formula & system & functional & remark & dissociation energy at 0 K [eV] \\
\hline
TiCl(NH$_{2}$)⁻(g) → TiCl(g) + NH$_{2}$⁻(g) & - & ωB97M-V//ωB97X-D3(BJ) & not checked against measurements & 4.23 \\
gas-phase dissociation Ni(dmamp)⁻ → Ni⁻ + dmamp & dmamp: 1-dimethylamino-2-methyl-2-propoxo & ωB97M-V//ωB97X-D3(BJ) & not checked against measurements; the double hybrid and the other functionals disagree; a ground state's spin is unsure & 2.94 \\
AsCl$_{2}$(SH)⁻(g) → AsCl$_{2}$(g) + SH⁻(g) & - & ωB97M-V//ωB97X-D3(BJ) & not checked against measurements & 2.03 \\
unimolecular gas-phase decomposition of the rearranged Co(O)H monocation to CoH⁺ + O & - & ωB97M-V//ωB97X-D3(BJ) & not checked against measurements; unsure, as CCSD(T) disagrees & 5.34 \\
gas-phase dissociation Rh(EtCp)(CO)2⁺ → Rh(CO)2⁺ + EtCp & - & ωB97M-V//ωB97X-D3(BJ) & not checked against measurements; a ground state's spin is unsure & 4.31 \\
gas-phase dissociation B(iPr)Cl2⁻ → BCl2⁻ + iPr & - & ωB97M-V//ωB97X-D3(BJ) & not checked against measurements & 2.91 \\
gas-phase dissociation InH2(SiMe3)⁻ → InH2 + SiMe3⁻ & - & ωB97M-V//ωB97X-D3(BJ) & not checked against measurements & 2.48 \\
dissociation of RuF(CO)$_{4}$⁻ into Ru(CO)$_{4}$ and F⁻ in the gas phase & - & ωB97M-V//ωB97X-D3(BJ) & not checked against measurements & 2.74 \\
the gas-phase dissociation Nb(NtBu)Cl⁻ → Nb(NtBu) + Cl⁻ & - & ωB97M-V//ωB97X-D3(BJ) & not checked against measurements; a ground state's spin is unsure & 2.62 \\
the gas-phase dissociation CH2(SiCl3)2⁺ → SiCl3CHSiCl3 + H⁺ & parent molecule: bis(trichlorosilyl)methane & ωB97M-V//ωB97X-D3(BJ) & not checked against measurements & 7.14 \\
gas-phase dissociation YH(vinyl)2⁻ → YH(vinyl) + C2H3⁻ & - & ωB97M-V//ωB97X-D3(BJ) & not checked against measurements & 3.31 \\
the gas-phase dissociation GaH3(PH3)⁺ (in loosely held pieces) → GaH3⁺ (as loosely held pieces) + PH3 & - & ωB97M-V//ωB97X-D3(BJ) & not checked against measurements & 2.51 \\
the gas-phase dissociation [(GaBr3)2]⁺ → GaBr3⁺ + GaBr3 & - & ωB97M-V//ωB97X-D3(BJ) & not checked against measurements & 1.72 \\
HN$_{3}$⁻(g) → N$_{2}$(g) + NH⁻(g) & parent molecule: hydrazoic acid & ωB97M-V//ωB97X-D3(BJ) & not checked against measurements; the ion is at best metastable & 0.25 \\
gas-phase dissociation InH3(CO)⁺ (in loosely held pieces) → InH3⁺ (as loosely held pieces) + CO & - & ωB97M-V//ωB97X-D3(BJ) & not checked against measurements & 0.52 \\
gas-phase dissociation Al(SiMe3)Cl2⁻ → AlCl2⁻ + SiMe3 & - & ωB97M-V//ωB97X-D3(BJ) & not checked against measurements & 1.64 \\
dissociation of HfCl$_{4}$(C$_{2}$H$_{4}$)⁻ into HfCl$_{3}$(C$_{2}$H$_{4}$) and Cl⁻ in the gas phase & - & ωB97M-V//ωB97X-D3(BJ) & not checked against measurements & 2.57 \\
the gas-phase dissociation ZnCl2(PH3)⁺ (in loosely held pieces) → ZnCl2 + PH3⁺ & - & ωB97M-V//ωB97X-D3(BJ) & not checked against measurements; DFT may falsely share the charge between the ion's pieces & 0.65 \\
the gas-phase dissociation MoFCl5⁻ → MoFCl4⁻ + Cl & - & ωB97M-V//ωB97X-D3(BJ) & not checked against measurements; far from the other functionals & 1.91 \\
dissociation of gas-phase AlBr$_{2}$I⁺ into AlBrI⁺ and Br & - & ωB97M-V//ωB97X-D3(BJ) & not checked against measurements & 1.64 \\
gas-phase dissociation SnH2(vinyl)⁻ → SnH2⁻ + C2H3 & - & ωB97M-V//ωB97X-D3(BJ) & not checked against measurements & 2.80 \\
reaction MnBr(CO)$_{2}$⁺(g) → MnBr(CO)(g) + CO⁺(g) & - & ωB97M-V//ωB97X-D3(BJ) & not checked against measurements & 7.92 \\
gas-phase dissociation ZnCl(hfac)⁺ → ZnCl + hfac⁺ (rearranged) & hfac: hexafluoroacetylacetonato & ωB97M-V//ωB97X-D3(BJ) & not checked against measurements & 4.23 \\
gas-phase dissociation TiCl2(NMe2)2⁻ → TiCl2(NMe2)⁻ + NMe2 & - & ωB97M-V//ωB97X-D3(BJ) & not checked against measurements & 3.36 \\
gas-phase dissociation AlBr3(NHMe2)⁻ → AlBr3⁻ + HNMe2 & - & ωB97M-V//ωB97X-D3(BJ) & not checked against measurements & 0.42 \\
the gas-phase dissociation C2H5Br⁻ (in loosely held pieces) → CH2Br + CH3⁻ & parent molecule: bromoethane & ωB97M-V//ωB97X-D3(BJ) & not checked against measurements & 4.28 \\
gas-phase dissociation Rh(EtCp)(CO)⁺ → Rh(CO)⁺ + EtCp & - & ωB97M-V//ωB97X-D3(BJ) & not checked against measurements & 4.00 \\
the gas-phase dissociation MoBr(CO)3⁺ → MoBr(CO)2⁺ + CO & - & ωB97M-V//ωB97X-D3(BJ) & not checked against measurements; a ground state's spin is unsure & 1.32 \\
the gas-phase dissociation RhCp(SMe2)⁻ → RhCp⁻ + Me2S & - & ωB97M-V//ωB97X-D3(BJ) & not checked against measurements & 1.32 \\
the gas-phase dissociation InEt(hmds)⁺ → In(hmds) + C2H5⁺ & hmds: bis(trimethylsilyl)amido & ωB97M-V//ωB97X-D3(BJ) & not checked against measurements & 2.94 \\
CrBr$_{2}$ + Br⁺ dissociation channel of isolated CrBr$_{3}$⁺ & - & ωB97M-V//ωB97X-D3(BJ) & not checked against measurements; unsure, as CCSD(T) disagrees; a ground state's spin is unsure; spin-contaminated & 3.75 \\
gas-phase dissociation IrCp(NMe3)⁻ (rearranged) → Ir(NMe3) + Cp⁻ & - & ωB97M-V//ωB97X-D3(BJ) & not checked against measurements & 1.77 \\